TiSi2-type TiGe2, -0.5% uniaxial strain along [001]; PBEsol; density of states within about 0.2 eV of the Fermi energy 0.354 states/eV per atom; strain energy 0.294 meV atom⁻¹; stress along the uniaxial loading direction (positive for tension) -1.423 GPa
SrZn2 (P4/nmm), on the lattice of SrAl2; OFR2; density of states within about 0.2 eV of the Fermi energy 0.691 states/eV per atom
Cu5Ge (Cmmm); PBEsol; density of states within about 0.2 eV of the Fermi energy 0.307 states/eV per atom; G_H 49.90 GPa; VRH Young's modulus 135.3 GPa; Voigt-Reuss-Hill Poisson ratio ν_VRH 0.356; polycrystalline longitudinal elastic wave velocity v_l 4.952 km/s; transverse sound velocity v_t of the polycrystalline aggregate 2.344 km/s
Ir2PtCuAl2 (C2); HSE06; density of states within about 0.2 eV of the Fermi energy 0.378 states/eV per atom
W2N (Pmmn); r2SCAN+SOC; density of states within about 0.2 eV of the Fermi energy 0.322 states/eV per atom
TiAuSi2 (P4/mmm); WC; density of states within about 0.2 eV of the Fermi energy 0.562 states/eV per atom; mean carrier speed at the Fermi energy 3.980 10⁵ m/s
MgHfIr2 (Fm-3m), on the lattice of MgTiIr2; HSE06; density of states within about 0.2 eV of the Fermi energy 0.021 states/eV per atom
Ti2InGa (P4/mmm); MS2; density of states within about 0.2 eV of the Fermi energy 0.683 states/eV per atom; mean carrier speed at the Fermi energy 3.513 10⁵ m/s
rock-salt TaC, +4.5% uniaxial strain along [110]; HSEsol; density of states within about 0.2 eV of the Fermi energy 0.255 states/eV per atom; mean carrier speed at the Fermi energy 11.53 10⁵ m/s; stress along the uniaxial loading direction (positive for tension) 22.74 GPa
Hf2ZrIn (P4/mmm); PBEsol; density of states within about 0.2 eV of the Fermi energy 0.830 states/eV per atom; mean carrier speed at the Fermi energy 3.626 10⁵ m/s; G_H 47.87 GPa; VRH Young's modulus 124.8 GPa; elastic tensor component C11 200.0 GPa; elastic tensor component C12 27.39 GPa
Nb2AlC (R3m); WC; density of states within about 0.2 eV of the Fermi energy 0.390 states/eV per atom; mean carrier speed at the Fermi energy 4.878 10⁵ m/s
cubic Laves phase TaCo2; MS0; density of states within about 0.2 eV of the Fermi energy 0.790 states/eV per atom; spin polarization near E_F 43.76 %; largest atomic spin magnetic moment 1.273 μB
MoWN2 (P-6m2); LDA; density of states within about 0.2 eV of the Fermi energy 0.675 states/eV per atom; mean carrier speed at the Fermi energy 4.711 10⁵ m/s
Y4ZrCu (P4/mmm), on the lattice of Sc4ZrCu; HSE06; density of states within about 0.2 eV of the Fermi energy 0.857 states/eV per atom
HfFeIrIn (F-43m), -1.2% biaxial strain in the (110) plane; r2SCAN; density of states within about 0.2 eV of the Fermi energy 0.154 states/eV per atom; mean carrier speed at the Fermi energy 2.116 10⁵ m/s; strain energy 5.853 meV atom⁻¹; mean in-plane stress σ_∥ (positive = tensile) -5.008 GPa
CoZn2 (P-3m1); LDA; density of states within about 0.2 eV of the Fermi energy 0.978 states/eV per atom; mean carrier speed at the Fermi energy 2.802 10⁵ m/s; spin polarization near E_F -56.80 %; largest atomic spin magnetic moment 1.214 μB
Fe2CoGe (P4/mmm), +1% biaxial strain in the (100) plane; HSE06; density of states within about 0.2 eV of the Fermi energy 0.272 states/eV per atom; spin polarization near E_F -13.33 %; largest atomic spin magnetic moment 3.227 μB; strain energy 1.416 meV atom⁻¹; mean in-plane stress σ_∥ (positive = tensile) 1.959 GPa
Ti3ReNi2 (P4/mmm), +3% uniaxial strain along [100]; r2SCAN; density of states within about 0.2 eV of the Fermi energy 1.035 states/eV per atom; strain energy 6.670 meV atom⁻¹; stress along the uniaxial loading direction (positive for tension) 5.344 GPa
Mo3RhAl4 (Cmmm), on the lattice of Ru3RhAl4; HISS; density of states within about 0.2 eV of the Fermi energy 0.377 states/eV per atom
InBi (P4/nmm), +1.5% shear strain between [100] and [001]; HSE06; density of states within about 0.2 eV of the Fermi energy 0.211 states/eV per atom; mean carrier speed at the Fermi energy 7.215 10⁵ m/s; strain energy 0.631 meV atom⁻¹; shearing stress 0.436 GPa
Cr2Pt3 (I4/mmm), on the lattice of V2Pt3; r2SCAN+SOC; density of states within about 0.2 eV of the Fermi energy 1.055 states/eV per atom; largest atomic spin magnetic moment 2.848 μB; maximum absolute m_orb over all atomic sites 0.065 μB
Heusler FeCo2Ge (Fm-3m), +0.8% uniaxial strain along [111]; AM05+SOC; density of states within about 0.2 eV of the Fermi energy 1.097 states/eV per atom; largest atomic spin magnetic moment 2.796 μB; maximum absolute m_orb over all atomic sites 0.074 μB
1T-TaS2 (P-3m1); vdW-DF3-opt1; density of states within about 0.2 eV of the Fermi energy 0.490 states/eV per atom; mean carrier speed at the Fermi energy 5.350 10⁵ m/s
NbRh3Ga2 (P4/mmm), on the lattice of VRh3Ga2; LDA; density of states within about 0.2 eV of the Fermi energy 0.317 states/eV per atom
Ca2LaN2 (R-3m); LDA; density of states within about 0.2 eV of the Fermi energy 0.234 states/eV per atom
MgLaPtAu (R3m); r2SCAN+SOC; density of states within about 0.2 eV of the Fermi energy 0.395 states/eV per atom; mean carrier speed at the Fermi energy 5.577 10⁵ m/s
Ni2AuCu (Cmmm); WC; density of states within about 0.2 eV of the Fermi energy 1.254 states/eV per atom; spin polarization near E_F -53.68 %; largest atomic spin magnetic moment 0.302 μB
ZrMo3CN (Imm2); MS-B86bl; density of states within about 0.2 eV of the Fermi energy 0.491 states/eV per atom
Zr2HfN3 (Immm); r2SCAN+D3(BJ); density of states within about 0.2 eV of the Fermi energy 0.310 states/eV per atom
Lu2PdAg (P4/mmm); LDA (remark: doubtful); density of states within about 0.2 eV of the Fermi energy 0.579 states/eV per atom; mean carrier speed at the Fermi energy 6.474 10⁵ m/s
AuSn (P-6m2); LDA; density of states within about 0.2 eV of the Fermi energy 0.441 states/eV per atom; mean carrier speed at the Fermi energy 10.32 10⁵ m/s
Ni2SnSb (R-3m); r2SCAN (remark: doubtful: it relaxed to a cell whose proportions differ from the given one's by over 8%); density of states within about 0.2 eV of the Fermi energy 0.635 states/eV per atom; mean carrier speed at the Fermi energy 7.678 10⁵ m/s